According to DFT-r2SCAN, Bi3O5 (C2/m) has a Bi 6s orbital occupancy per atom of 1.6, a centroid of the occupied Bi 6s PDOS (E$_{F}$ = 0) of -9.13 eV, a Bi 6p orbital occupancy per atom of 1.3, a centroid of the occupied Bi 6p PDOS (E$_{F}$ = 0) of -4.39 eV, an O 2p orbital occupancy per atom of 5.0 and a centroid of the occupied O 2p PDOS (E$_{F}$ = 0) of -3.24 eV. At the DFT-r2SCAN level, Ru$_{3}$VSi$_{2}$ (P4/mmm, No. 123) shows a V 3d orbital occupancy per atom of 3.8, a centroid of the occupied V 3d PDOS (E$_{F}$ = 0) of -2.54 eV, a Ru 4d orbital occupancy per atom of 7.5, a centroid of the occupied Ru 4d PDOS (E$_{F}$ = 0) of -3.44 eV, a Si 3p orbital occupancy per atom of 2.6 and a centroid of the occupied Si 3p PDOS (E$_{F}$ = 0) of -5.35 eV. At the DFT-r2SCAN level, CuRh$_{3}$Ni$_{2}$ (C2/c, No. 15) shows a Ni 3d orbital occupancy per atom of 8.7, a centroid of the occupied Ni 3d PDOS (E$_{F}$ = 0) of -2.14 eV, a Rh 4d orbital occupancy per atom of 8.3, a centroid of the occupied Rh 4d PDOS (E$_{F}$ = 0) of -2.99 eV, a Cu 3d orbital occupancy per atom of 9.7 and a centroid of the occupied Cu 3d PDOS (E$_{F}$ = 0) of -2.88 eV. At the DFT-r2SCAN level, AuBaF$_{6}$ (C2/m, No. 12) shows a Ba 5p orbital occupancy per atom of 6.0, an occupied Ba 5p band centre relative to the VBM of -10.00 eV, an Au 5d orbital occupancy per atom of 8.3, an occupied Au 5d band centre relative to the VBM of -4.35 eV, a F 2p orbital occupancy per atom of 5.6 and an occupied F 2p band centre relative to the VBM of -2.76 eV. According to DFT-r2SCAN, BiAgF$_{5}$ (C2/c, No. 15) has a F 2p orbital occupancy per atom of 5.6 and an occupied F 2p band centre relative to the VBM of -3.42 eV. According to DFT-r2SCAN, orthorhombic perovskite barium cerate (Pnma, No. 62) has an O 2p orbital occupancy per atom of 4.9 and an occupied O 2p band centre relative to the VBM of -1.35 eV. At the DFT-r2SCAN level, AmPaRa$_{2}$O$_{6}$ (Fm$\bar{3}$m, No. 225) shows a Pa 6d orbital occupancy per atom of 1.7, an occupied Pa 6d band centre relative to the VBM of -4.95 eV, a Pa 5f orbital occupancy per atom of 1.6, an occupied Pa 5f band centre relative to the VBM of -3.77 eV, an Am 6d orbital occupancy per atom of 1.2 and an occupied Am 6d band centre relative to the VBM of -4.56 eV. At the DFT-r2SCAN level, NbAu8Al2 (C2/m) shows a Nb 4d orbital occupancy per atom of 4.4, a centroid of the occupied Nb 4d PDOS (E$_{F}$ = 0) of -2.34 eV, an Au 5d orbital occupancy per atom of 9.7, a centroid of the occupied Au 5d PDOS (E$_{F}$ = 0) of -4.97 eV, an Al 3p orbital occupancy per atom of 2.4 and a centroid of the occupied Al 3p PDOS (E$_{F}$ = 0) of -4.63 eV. At the DFT-r2SCAN level, CuK$_{6}$F$_{12}$ (R$\bar{3}$, No. 148) shows a K 3p orbital occupancy per atom of 6.0, an occupied K 3p band centre relative to the VBM of -10.28 eV, a Cu 3d orbital occupancy per atom of 8.7, an occupied Cu 3d band centre relative to the VBM of -2.89 eV, a F 2p orbital occupancy per atom of 5.6 and an occupied F 2p band centre relative to the VBM of -1.94 eV. According to DFT-r2SCAN, IrRh$_{3}$V$_{4}$ (Pmc2$_{1}$, No. 26) has a V 3d orbital occupancy per atom of 3.8, a centroid of the occupied V 3d PDOS (E$_{F}$ = 0) of -2.15 eV, a Rh 4d orbital occupancy per atom of 8.2, a centroid of the occupied Rh 4d PDOS (E$_{F}$ = 0) of -3.42 eV, an Ir 5d orbital occupancy per atom of 7.9 and a centroid of the occupied Ir 5d PDOS (E$_{F}$ = 0) of -3.76 eV. According to r2SCAN+rVV10, C$_{6}$H$_{3}$N$_{3}$O$_{9}$ (P2$_{1}$, No. 4) has a C 2p orbital occupancy per atom of 2.2, an occupied C 2p band centre relative to the VBM of -5.41 eV, a H 1s orbital occupancy per atom of 0.3, an occupied H 1s band centre relative to the VBM of -8.44 eV, an O 2p orbital occupancy per atom of 4.4 and an occupied O 2p band centre relative to the VBM of -3.97 eV. According to DFT-r2SCAN, ZnCaPF (P4/nmm, No. 129) has a Zn 3d orbital occupancy per atom of 10, an occupied Zn 3d band centre relative to the VBM of -7.35 eV, a P 3p orbital occupancy per atom of 4.8, an occupied P 3p band centre relative to the VBM of -2.57 eV, a F 2p orbital occupancy per atom of 5.8 and an occupied F 2p band centre relative to the VBM of -6.37 eV. According to DFT-r2SCAN, SnInPd$_{6}$ (P4/mmm, No. 123) has a Sn 5s orbital occupancy per atom of 1.4, a centroid of the occupied Sn 5s PDOS (E$_{F}$ = 0) of -7.53 eV, a Sn 5p orbital occupancy per atom of 2.3 and a centroid of the occupied Sn 5p PDOS (E$_{F}$ = 0) of -4.19 eV. According to DFT-r2SCAN, AuCa$_{2}$Ge$_{2}$ (C2/m, No. 12) has an Au 5d orbital occupancy per atom of 9.7, a centroid of the occupied Au 5d PDOS (E$_{F}$ = 0) of -5.02 eV, a Ge 4s orbital occupancy per atom of 1.6, a centroid of the occupied Ge 4s PDOS (E$_{F}$ = 0) of -8.43 eV, a Ge 4p orbital occupancy per atom of 3.6 and a centroid of the occupied Ge 4p PDOS (E$_{F}$ = 0) of -2.42 eV. According to DFT-r2SCAN, Ga$_{5}$RhY$_{3}$ (P$\bar{6}$2m, No. 189) has an Y 4d orbital occupancy per atom of 2.0, a centroid of the occupied Y 4d PDOS (E$_{F}$ = 0) of -2.18 eV, a Rh 4d orbital occupancy per atom of 8.3, a centroid of the occupied Rh 4d PDOS (E$_{F}$ = 0) of -2.37 eV, a Ga 4s orbital occupancy per atom of 1.0 and a centroid of the occupied Ga 4s PDOS (E$_{F}$ = 0) of -6.58 eV. According to r2SCAN+rVV10, Ba$_{8}$Sb$_{3}$AsI$_{4}$ (R$\bar{3}$m, No. 166) has a Ba 5p orbital occupancy per atom of 6.0, an occupied Ba 5p band centre relative to the VBM of -13.23 eV, a Sb 5s orbital occupancy per atom of 1.8, an occupied Sb 5s band centre relative to the VBM of -7.27 eV, a Sb 5p orbital occupancy per atom of 5.0 and an occupied Sb 5p band centre relative to the VBM of -0.44 eV.